Computed values

Task: estimate the PET-OMat-S (machine-learned potential) result for Mo₅N₈V₃ (space group P6̄m2).
Answer: elastic stiffness coefficient c44 221.2 GPa and νH 0.241

Task: estimate the PBEsol result for Au₄Ca₅Pd (space group P4/mmm).
Answer: elastic stiffness coefficient c44 30.20 GPa, νH 0.316, longitudinal wave velocity of the polycrystalline aggregate 3.361 km/s, vt (polycrystal) 1.745 km/s and θD from the mean sound velocity 206.5 K

Q: What does PET-OMAD-S (machine-learned potential) give for MoRh₄Zr₅ (space group P4/mmm)?
A: The elastic stiffness coefficient c44 is 42.47 GPa, the νH is 0.382, the longitudinal wave velocity of the polycrystalline aggregate is 4.834 km/s, the vt (polycrystal) is 2.114 km/s and the θD from the mean sound velocity is 274.4 K.

Q: What does PBEsol give for GeMn₄S₈ (space group F4̄3m)?
A: The elastic stiffness coefficient c44 is 54.25 GPa, the largest local spin magnetic moment μ_spin is 0.969 μB, the νH is 0.269, the longitudinal wave velocity of the polycrystalline aggregate is 5.783 km/s, the vt (polycrystal) is 3.249 km/s and the θD from the mean sound velocity is 432.2 K.

Task: estimate the PET-OMat-S (machine-learned potential) result for AgAlS₄Zn₂ (space group I4̄2m).
Answer: elastic stiffness coefficient c44 35.71 GPa, νH 0.324, longitudinal wave velocity of the polycrystalline aggregate 5.125 km/s, vt (polycrystal) 2.618 km/s and θD from the mean sound velocity 317.0 K

Task: estimate the MACE-MPA-0 (machine-learned potential) result for Co₂Rh₂Ru (space group P3m1).
Answer: elastic stiffness coefficient c44 93.21 GPa and νH 0.289

Q: What does SevenNet-l3i5 (machine-learned potential) give for BrILi₂ (space group I4̄2d)?
A: The elastic stiffness coefficient c44 is 8.39 GPa, the νH is 0.334, the longitudinal wave velocity of the polycrystalline aggregate is 2.709 km/s, the vt (polycrystal) is 1.351 km/s and the θD from the mean sound velocity is 145.7 K.

Task: estimate the PET-OMat-S (machine-learned potential) result for Hf₂Si₂W (space group P4/mbm).
Answer: elastic stiffness coefficient c44 135.6 GPa, νH 0.220, longitudinal wave velocity of the polycrystalline aggregate 5.337 km/s, vt (polycrystal) 3.197 km/s and θD from the mean sound velocity 412.0 K

Q: What does r²SCAN give for Sr2CaRuO6 (space group Fm-3m) (remark: not the ground state)?
A: The elastic stiffness coefficient c44 is 27.36 GPa, the largest local spin magnetic moment μ_spin is 1.215 μB, the νH is 0.341, the longitudinal wave velocity of the polycrystalline aggregate is 6.148 km/s, the vt (polycrystal) is 3.022 km/s and the θD from the mean sound velocity is 421.6 K.

Task: estimate the MACE-MPA-0 (machine-learned potential) result for Au₈Pt (space group I4/mmm).
Answer: elastic stiffness coefficient c44 33.06 GPa, νH 0.421, longitudinal wave velocity of the polycrystalline aggregate 3.118 km/s, vt (polycrystal) 1.151 km/s and θD from the mean sound velocity 149.1 K

Q: What does PET-MAD-S 1.6 (machine-learned potential) give for GaNTi₆ (space group R3̄)?
A: The elastic stiffness coefficient c44 is 40.17 GPa, the νH is 0.338, the longitudinal wave velocity of the polycrystalline aggregate is 5.992 km/s, the vt (polycrystal) is 2.963 km/s and the θD from the mean sound velocity is 398.8 K.

Task: estimate the PET-OMAD-S (machine-learned potential) result for CaGa₄V₂ (space group I4/mmm).
Answer: elastic stiffness coefficient c44 65.07 GPa, νH 0.233, longitudinal wave velocity of the polycrystalline aggregate 5.591 km/s, vt (polycrystal) 3.299 km/s and θD from the mean sound velocity 432.9 K

Task: estimate the PET-OMAD-S (machine-learned potential) result for CaSr₅Zn₄ (space group P4/mmm).
Answer: elastic stiffness coefficient c44 18.07 GPa, νH 0.210, longitudinal wave velocity of the polycrystalline aggregate 3.417 km/s, vt (polycrystal) 2.070 km/s and θD from the mean sound velocity 215.9 K

Task: estimate the PBEsol result for TiIrP (space group P-62m).
Answer: elastic stiffness coefficient c44 91.58 GPa, νH 0.319, longitudinal wave velocity of the polycrystalline aggregate 5.897 km/s, vt (polycrystal) 3.042 km/s and θD from the mean sound velocity 423.4 K

Task: estimate the SevenNet-l3i5 (machine-learned potential) result for CuGa₂Ru (space group P4/mmm) (remark: doubtful: it relaxed to a cell whose proportions differ from the given one's by over 8%).
Answer: elastic stiffness coefficient c44 18.23 GPa, νH 0.425, longitudinal wave velocity of the polycrystalline aggregate 3.852 km/s, vt (polycrystal) 1.387 km/s and θD from the mean sound velocity 193.8 K

Task: estimate the PET-OMat-S (machine-learned potential) result for Ba2MgAu (space group R3m).
Answer: elastic stiffness coefficient c44 4.70 GPa, νH 0.284, longitudinal wave velocity of the polycrystalline aggregate 2.031 km/s, vt (polycrystal) 1.116 km/s and θD from the mean sound velocity 104.4 K

Task: estimate the PET-OMat-S (machine-learned potential) result for stannite Cu₂GeHgTe₄ (space group I4̄2m).
Answer: elastic stiffness coefficient c44 25.93 GPa, highest Γ-point phonon frequency of the simulation cell 212.3 1/cm, νH 0.322, longitudinal wave velocity of the polycrystalline aggregate 3.314 km/s, vt (polycrystal) 1.698 km/s and θD from the mean sound velocity 183.1 K

Q: What does SevenNet-l3i5 (machine-learned potential) give for Pt4Cu3 (space group I4/mmm)?
A: The elastic stiffness coefficient c44 is 99.93 GPa, the νH is 0.369, the longitudinal wave velocity of the polycrystalline aggregate is 4.269 km/s, the vt (polycrystal) is 1.947 km/s and the θD from the mean sound velocity is 271.2 K.

Task: estimate the PET-OMAD-S (machine-learned potential) result for Mo₃V₄ (space group R3̄m).
Answer: elastic stiffness coefficient c44 66.46 GPa, νH 0.393, longitudinal wave velocity of the polycrystalline aggregate 5.655 km/s, vt (polycrystal) 2.375 km/s and θD from the mean sound velocity 332.7 K

Q: What does PET-OMat-S (machine-learned potential) give for CaCl₄Cu (space group I4/mcm)?
A: The elastic stiffness coefficient c44 is 8.69 GPa, the highest Γ-point phonon frequency of the simulation cell is 275.6 1/cm, the νH is 0.347, the longitudinal wave velocity of the polycrystalline aggregate is 4.446 km/s, the vt (polycrystal) is 2.152 km/s and the θD from the mean sound velocity is 252.0 K.

Task: estimate the SevenNet-0 (machine-learned potential) result for AlFe₃Ga (space group R3̄m).
Answer: elastic stiffness coefficient c44 32.09 GPa and νH 0.338

Q: What does PET-OMat-S (machine-learned potential) give for Ga₂IrPdSr (space group P4/nmm)?
A: The elastic stiffness coefficient c44 is 31.72 GPa, the νH is 0.417, the longitudinal wave velocity of the polycrystalline aggregate is 3.631 km/s, the vt (polycrystal) is 1.366 km/s and the θD from the mean sound velocity is 169.9 K.

Task: estimate the MACE-MPA-0 (machine-learned potential) result for Ag₃Cu (space group R3̄m).
Answer: elastic stiffness coefficient c44 24.10 GPa, νH 0.358, longitudinal wave velocity of the polycrystalline aggregate 3.634 km/s, vt (polycrystal) 1.708 km/s and θD from the mean sound velocity 224.2 K

Q: What does PET-OMat-S (machine-learned potential) give for FeCo3Ga4 (space group P4/mmm)?
A: The elastic stiffness coefficient c44 is 102.1 GPa and the νH is 0.321.

Task: estimate the PBEsol result for Br₅Cs₂GeI (space group I4mm).
Answer: elastic stiffness coefficient c44 8.02 GPa, highest Γ-point phonon frequency of the simulation cell 215.2 1/cm, νH 0.271, longitudinal wave velocity of the polycrystalline aggregate 2.041 km/s, vt (polycrystal) 1.145 km/s and θD from the mean sound velocity 115.9 K

Task: estimate the PET-OMAD-S+D3(BJ) (machine-learned potential) result for PbTe₂Zn (space group P3m1).
Answer: elastic stiffness coefficient c44 8.57 GPa and νH 0.327

Q: What does PET-MAD-S 1.6 (machine-learned potential) give for Mg₂Pd₃Sb (space group P3̄m1)?
A: The elastic stiffness coefficient c44 is 24.81 GPa, the νH is 0.365, the longitudinal wave velocity of the polycrystalline aggregate is 4.088 km/s, the vt (polycrystal) is 1.883 km/s and the θD from the mean sound velocity is 247.5 K.

Q: What does PBEsol give for AgGaHg₂S₄ (space group I4̄2m)?
A: The elastic stiffness coefficient c44 is 25.18 GPa, the highest Γ-point phonon frequency of the simulation cell is 326.2 1/cm, the νH is 0.372, the longitudinal wave velocity of the polycrystalline aggregate is 3.766 km/s, the vt (polycrystal) is 1.700 km/s and the θD from the mean sound velocity is 200.2 K.

Q: What does SevenNet-l3i5 (machine-learned potential) give for Ta2NbGa2 (space group P4/mbm)?
A: The elastic stiffness coefficient c44 is 84.24 GPa, the νH is 0.332, the longitudinal wave velocity of the polycrystalline aggregate is 4.868 km/s, the vt (polycrystal) is 2.444 km/s and the θD from the mean sound velocity is 318.0 K.

Q: What does MACE-MPA-0 (machine-learned potential) give for GaIn₂NSb₂ (space group P3m1)?
A: The elastic stiffness coefficient c44 is 15.85 GPa, the νH is 0.354, the estimated Vickers hardness (empirical correlation) is 2.430 GPa, the longitudinal wave velocity of the polycrystalline aggregate is 3.516 km/s, the vt (polycrystal) is 1.670 km/s and the θD from the mean sound velocity is 187.1 K.

Task: estimate the PET-OMat-S (machine-learned potential) result for Ti4SnC2P (space group P-6m2).
Answer: elastic stiffness coefficient c44 133.1 GPa, νH 0.207, longitudinal wave velocity of the polycrystalline aggregate 7.382 km/s, vt (polycrystal) 4.487 km/s and θD from the mean sound velocity 614.9 K

Q: What does MACE-MPA-0 (machine-learned potential) give for Au₂In₂Sn (space group P3̄m1)?
A: The elastic stiffness coefficient c44 is 8.11 GPa, the νH is 0.428, the longitudinal wave velocity of the polycrystalline aggregate is 2.341 km/s, the vt (polycrystal) is 0.830 km/s and the θD from the mean sound velocity is 96.41 K.